We ran DFT-PBEsol on planar-constrained hexagonal h-Al₀.₇₅Sc₀.₂₅N doped with Zr on 6.25% of cation sites and charge-balanced by 2.08% cation vacancies (film constrained in plane to the (0001) net of the wurtzite phase, equibiaxial strain -3%, alloy modeled by one Al₃₂Sc₁₂Zr₃N₄₈ SQS) (remark: not checked against measurements) and found that its energy difference from the wurtzite film, E − E_film(wurtzite) is 343.6 meV per formula unit.